aluminum nitride, C–Hf defect pair (C_{N}–Hf_{Al}), charge +1, spin 1/2, about C3v symmetry, nucleus: Al with 4 N at 1.89 to 1.90 Å, 2.87 Å from the atom with the most spin / HSE06 hybrid DFT (remark: the isotropic part lacks core polarization) / principal ²⁷Al hyperfine value (smallest in size) 6.81 MHz / principal ²⁷Al hyperfine value (middle in size) 6.81 MHz / principal ²⁷Al hyperfine value (largest in size) 7.82 MHz